Computed values

[r2SCAN+rVV10] C10H12MnN2O6 (C2/c), (110) face, top layer H (out of NH2), then H (out of CH), H (out of OH), C (out of C2H), C, H, H, CH (out of C2H), O (out of OH), C (out of CH), NH (out of NH2) and CO: specific surface energy = 0.20 J/m2
[HSE06] ordered AlSb0.25As0.75 (P-43m), vacant aluminum site (remark: further charges may be stable): E(+3/+1) - E_VBM = 0.52 eV, E_CBM - E(+3/+1) = 0.83 eV, E(+1/-1) - E_VBM = 0.62 eV, E_CBM - E(+1/-1) = 0.74 eV, E(-1/-2) - E_VBM = 0.95 eV, E_CBM - E(-1/-2) = 0.40 eV
[DD-RSH-CAM] SrZr(PO4)2 (P-1), substitutional niobium impurity at the zirconium site: E(+1/0) - E_VBM = 4.22 eV, E_CBM - E(+1/0) = 4.20 eV, E(0/-1) - E_VBM = 5.80 eV, E_CBM - E(0/-1) = 2.62 eV
[r2SCAN+rVV10 with HSE06 band edges] CsDyS4 (P4/nbm), substitutional chlorine impurity at the sulfur site, optimal growth conditions for forming the defect: energy of defect formation with the Fermi level at the gap centre = 1.60 eV
[r²SCAN] SnxIr1−xO2 (x = 0.5) (P42/mnm), randomly substituted solid solution (remark: Its Ir was calculated without spin, though such an ion may have a moment. In our three tests the state with spin was the lower, so these values may be a wrong state's): E_f = -1.35 eV atom⁻¹
[r2SCAN+rVV10 with HSE06 band edges] ordered MgSe0.75S0.25 (Pmn21), substitutional erbium impurity at the magnesium site, at (0.24, 0.67, 0.0) on the 4b Wyckoff position (remark: further charges may be stable): zero-phonon line (ZPL) for hole capture at q = 0 = 3.45 eV, relaxation energy for hole capture in charge state 0 = 0.94 eV, average phonon energy ⟨ħω⟩ for hole trapping at a defect of charge 0 = 25 meV, lower-bound Huang-Rhys factor for capture of a hole by the defect with charge 0 = 36.9, classical barrier height Eb for nonradiative h⁺ capture at q = 0 = 1.68 eV, luminescence band maximum for radiative capture of a hole by the defect with charge 0 = 2.51 eV
[r²SCAN] wurtzite AlN (P63mc), pair made of a substitutional germanium impurity at the aluminum site and a substitutional zinc impurity at the aluminum site: metastable E(-1/-2) - E_VBM = 4.19 eV
[r²SCAN] ZnSe1−xSx (x = 0.745) (F-43m), randomly substituted solid solution: V/N = 20.3 Å^3/atom